[RPBE on rescaled rev-vdW-DF2 geometries] interstitial hydrogen just below the rhodium (100) surface, H coverage 10.4 atoms/nm² (6 per cell), most weakly bound atom at its most stable subsurface site within 2.15 Å of the surface, the rest staying adsorbed (remark: the same calculation in rev-vdW-DF2 missed its lab check on pure metals): energy relative to H on the surface = 0.78 eV